Li4Pb2SnGeS4Se4 (space group P2)
functional: vdW-DF3-opt1
remark: doubtful: it includes the strain energy of another functional's geometry
formation energy referenced to the P2 phases of Li2PbSnS2Se2 and Li2PbGeS2Se2: 3.463 meV per atom

(1 1 0) NbW2Mo8 surface (space group C2/m), d_slab = 8.3 Å
functional: SevenNet-0 (machine-learned potential)
specific surface energy: 3.01 J m-2

stannite Cu2ZnGeSe4, Ru dopant on a Cu site (RuCu), 1-in-8 replacement
functional: PBEsol
remark: doubtful
total magnetization of the cell: 0.406 μ_B
largest local spin magnetic moment μ_spin: 0.188 μ_B

LuScNb2O8 (space group P2)
functional: PBEsol
computed E_gap: 3.55 eV

CuAgAu2O4 (space group P21/m)
functional: rev-vdW-DF2
formation energy from the elements: -0.22 eV/atom

La2Ni3AuAs4 (space group P-4m2), neutral Au vacancy (VAu), 40-atom cell, μi = μi(pure element)
functional: MACE-MPA-0 (machine-learned potential)
defect formation energy: -0.04 eV

Mg2HgZn2Te5 (space group Imm2), neutral native Hg interstitial (Hg_{i}), simulation box of 30 atoms
functional: evGW@r²SCAN
computed largest energy gap near the Fermi level: 1.853 eV
computed highest occupied to lowest unoccupied eigenvalue gap: 1.853 eV

TaWMo2, thin (010)-oriented layer, thickness t ≈ 9 Å (ordered-cell indices), Ti substitution at the outermost Mo sites
functional: rMS-RPBEl
near-Fermi-level density of states (DOS, window half-width ≈ 0.2 eV): 1.095 states/eV per atom

(1 0 0) stannite-type Cu2HgSiTe4 surface, d_slab = 12.2 Å
functional: PBEsol
remark: doubtful: the gap is so narrow that the bands may be crossed or inverted
computed direct band gap: 0.289 eV

CaPuO4 (space group R-3m), neutral O vacancy (VO) (10-fold site), 24-atom cell, μi = μi(pure element)
functional: OFR2
remark: doubtful: it includes the strain energy of another functional's geometry
defect formation energy: 0.87 eV

HfPd6In (space group P4/mmm)
functional: HSE06
computed E_gap: 0.00 eV

Cu2Sb2S5, Cd substituting for Sb in a sheet, 1 in 8
functional: HISS+SOC
remark: doubtful
E_vac − EF: 6.58 eV

AlB2-type TiB2 (space group P6/mmm), Cd dopant on a Ti site (CdTi), 1-in-8 replacement
functional: optB88-vdW
near-Fermi-level density of states (DOS, window half-width ≈ 0.4 eV): 0.188 states/eV per atom

ScMoC2 (space group P6_3/mmc)
functional: HSE06
computed E_gap: 0.00 eV

(1 0 0) V2Pd5 surface (space group C2/c), d_slab = 12.1 Å
functional: SevenNet-0 (machine-learned potential)
specific surface energy: 1.47 J m-2

YPd5Al2 (space group Fmmm), Ga substituting for Al, 1 in 8
functional: PET-OMat-S (machine-learned potential)
substitution energy E_sub: 0.64 eV

ordered In0.75Ga0.25As (space group Amm2), Ge dopant on an In site (GeIn) (site 2 of 4), 1-in-12 replacement
functional: r²SCAN
computed highest occupied to lowest unoccupied eigenvalue gap: 0.000 eV

Pd12CuIn3 (space group P4/mmm), Sn dopant on an In site (SnIn) (site 1 of 2), 1-in-6 replacement
functional: r²SCAN-L
near-Fermi-level density of states (DOS, window half-width ≈ 0.4 eV): 0.746 states/eV per atom

CuFeSb (space group R3m), Co dopant on a Cu site (CoCu) (8-fold site), 1-in-8 replacement
functional: r²SCAN
near-Fermi-level density of states (DOS, window half-width ≈ 0.4 eV): 0.463 states/eV per atom
spin polarization near EF: -19.63 %
largest local spin magnetic moment μ_spin: 3.092 μ_B

(11-20) CdInSbSe surface (space group R3m), d_slab = 13.4 Å
functional: HSE06
IP: 5.31 eV

(1 0 0) Ba3LaO4 surface (space group I4/mmm), d_slab = 8.0 Å
functional: PBEsol
near-Fermi-level density of states (DOS, window half-width ≈ 0.2 eV): 0.434 states/eV per atom

AgGaS2 (space group P3m1)
functional: PBEsol
GH: 27.22 GPa
Hill Young's modulus EH: 74.01 GPa
c11: 122.9 GPa
c12: 60.11 GPa
c13: 61.29 GPa
c33: 194.7 GPa
expt.: AgGaS2 (I-42d): shear modulus = 19 GPa, Young's modulus = 52 GPa

RuFe2Al3 (space group P4/mmm)
functional: TPSS
near-Fermi-level density of states (DOS, window half-width ≈ 0.4 eV): 0.780 states/eV per atom
spin polarization near EF: -47.09 %
largest local spin magnetic moment μ_spin: 1.606 μ_B

(1 0 0) NbRh5 surface (space group Cmmm), d_slab = 7.7 Å
functional: PET-OMAD-S (machine-learned potential)
specific surface energy: 2.64 J m-2